{"formula": "MgBi2O6", "sg": "Pmn21", "xc": "GGA-PBEsol", "cell parameter a [angstrom]": 7.847, "lattice constant b [angstrom]": 5.720, "c-axis lattice parameter [angstrom]": 5.358, "D_calc [g/cm3]": 7.433, "average nearest-neighbour interatomic distance [angstrom]": 2.087, "average distance between Mg and its 6 nearest neighbours [angstrom]": 2.131}
{"formula": "half-Heusler TiNiSi", "case": "point defect Pt_{Ni}, site fraction 1/8", "xc": "GGA-PBEsol", "cell parameter a [angstrom]": 5.562, "⟨d⟩ from the doped site to its 8 NNs [angstrom]": 2.485, "ΔV/V (per-atom volumes) [%]": 2.480}
{"formula": "orthorhombic MgZn2O3", "sg": "Cmc21, #36", "case": "point defect N_{O} (site 2 of 3), 4.17% N doping", "xc": "GGA-PBE", "cell parameter a [angstrom]": 3.304, "lattice constant b [angstrom]": 17.08, "c-axis lattice parameter [angstrom]": 5.230, "⟨d⟩ from the doped site to its 4 NNs [angstrom]": 2.003, "ΔV/V (per-atom volumes) [%]": 0.200}
{"formula": "Rh", "sg": "Fm-3m", "xc": "GGA-PBEsol", "cell parameter a [angstrom]": 3.780, "D_calc [g/cm3]": 12.65, "average nearest-neighbour interatomic distance [angstrom]": 2.673, "minimum nearest-neighbour distance [angstrom]": 2.673, "experiment": "a = 3.8 Å (cubic close packed, electrolytically deposited), density = 12.4 g/cm³ (fcc, 298 K)"}
{"formula": "trigonal vanadium disilicide", "sg": "P3112, #151", "case": "point defect As_{Si}, site fraction 1/18", "xc": "r²SCAN", "cell parameter a [angstrom]": 4.544, "c-axis lattice parameter [angstrom]": 6.339, "⟨d⟩ from the doped site to its 10 NNs [angstrom]": 2.595, "ΔV/V (per-atom volumes) [%]": 0.821}
{"formula": "orthorhombic cesium chloride", "sg": "Cmmm, #65", "case": "point defect S_{Cl}, 25% S-doped, under -3% (110) epitaxial strain", "xc": "LDA", "cell parameter a [angstrom]": 5.453, "lattice constant b [angstrom]": 5.748, "c-axis lattice parameter [angstrom]": 3.856, "⟨d⟩ from the doped site to its 14 NNs [angstrom]": 3.626, "ΔV/V (per-atom volumes) [%]": 0.128}
{"formula": "orthorhombic ordered Mg0.25Zn0.75S", "sg": "Pmm2, #25", "case": "point defect P_{S} (next to 2 Mg and 2 Zn), 6.25% P-doped, under +3% (001) epitaxial strain", "xc": "GGA-PBE", "cell parameter a [angstrom]": 4.009, "lattice constant b [angstrom]": 8.027, "c-axis lattice parameter [angstrom]": 5.317, "⟨d⟩ from the doped site to its 4 NNs [angstrom]": 2.428, "ΔV/V (per-atom volumes) [%]": 0.316}
{"formula": "InGaSSe", "sg": "P-6m2", "case": "P substituting for Se, 1 in 8", "xc": "rVV10", "cell parameter a [angstrom]": 3.899, "c-axis lattice parameter [angstrom]": 16.05, "⟨d⟩ from the doped site to its 3 NNs [angstrom]": 2.369, "ΔV/V (per-atom volumes) [%]": -1.078}
{"formula": "hexagonal Zr3Nb2Ga3", "sg": "P63/mcm, #193", "case": "point defect Zn_{Ga}, site fraction 1/12", "xc": "GGA-PBEsol", "cell parameter a [angstrom]": 7.941, "c-axis lattice parameter [angstrom]": 5.361, "⟨d⟩ from the doped site to its 11 NNs [angstrom]": 2.865, "ΔV/V (per-atom volumes) [%]": -0.234}
{"formula": "m-hafnium dioxide", "case": "point defect Y_{Hf}, 25% Y doping", "xc": "GGA-PBE", "cell parameter a [angstrom]": 5.301, "lattice constant b [angstrom]": 5.274, "c-axis lattice parameter [angstrom]": 5.398, "⟨d⟩ from the doped site to its 7 NNs [angstrom]": 2.291, "ΔV/V (per-atom volumes) [%]": 4.792}
{"formula": "monoclinic cobalt aluminide", "sg": "C2/m, #12", "xc": "GGA-PBEsol", "cell parameter a [angstrom]": 8.809, "lattice constant b [angstrom]": 2.724, "c-axis lattice parameter [angstrom]": 4.098}
{"formula": "trigonal InGa2BP4", "sg": "P3m1, #156", "case": "point defect Sn_{In}, site fraction 1/4", "xc": "GGA-PBE", "cell parameter a [angstrom]": 3.809, "c-axis lattice parameter [angstrom]": 12.68, "⟨d⟩ from the doped site to its 4 NNs [angstrom]": 2.497, "ΔV/V (per-atom volumes) [%]": 0.585}
{"formula": "monoclinic lithium metaborate", "sg": "P21/c, #14", "case": "point defect Cl_{O} (4-fold site), site fraction 1/16", "xc": "r²SCAN", "cell parameter a [angstrom]": 5.655, "lattice constant b [angstrom]": 4.387, "c-axis lattice parameter [angstrom]": 6.618, "d_avg (doped site to nearest atom) [angstrom]": 1.922, "ΔV/V (per-atom volumes) [%]": 7.526}
{"formula": "Sr2CuO4", "case": "(001) film, about 12 Å thick (on the ordered crystal's own axes)", "xc": "GGA-PBEsol", "cell parameter a [angstrom]": 3.835, "average nearest-neighbour interatomic distance [angstrom]": 2.086, "vertical distance between the top and bottom atoms [angstrom]": 9.950}
{"formula": "stannite-type Cu2ZnGeTe4", "case": "point defect In_{Zn}, site fraction 1/4", "xc": "r²SCAN", "cell parameter a [angstrom]": 6.088, "c-axis lattice parameter [angstrom]": 12.02, "⟨d⟩ from the doped site to its 4 NNs [angstrom]": 2.826, "ΔV/V (per-atom volumes) [%]": 2.260}
{"formula": "rhombohedral ordered In1.5Ga0.5O3", "sg": "R3, #146", "xc": "GGA-PBEsol", "cell parameter a [angstrom]": 5.387, "c-axis lattice parameter [angstrom]": 14.22}